Calculated properties

La6Sb2Bi3As in C2, monoclinic | r²SCAN+SOC (remark: doubtful: it includes the strain energy of another functional's geometry) | mixing energy relative to La3SbAs2 and La3SbBi2 in the Immm structure 9.288 meV per atom